[HSE06 hybrid DFT] amorphous Ta2O5, Ti on Ta's site, mean over sites (remark: this method failed its lab check; a learned potential made the glass; only 1 of 6 sites gave a value): effective Hubbard U in charge state -2 = 1.02 eV
[r2SCAN+rVV10] amorphous Si86Zr14 oxynitride with 56% N (remark: a learned potential made the glass): mean Z*_N = -2.38 e, mean Z*_O = -2.00 e, mean Z*_Si = 3.32 e, mean Z*_Zr = 4.45 e